DFT (PBEsol) predicts that a neutral gold vacancy in BiAuTe4 [P2/m] (relative to the pure elements, supercell of 24 atoms) has an energy of formation of 0.7 eV.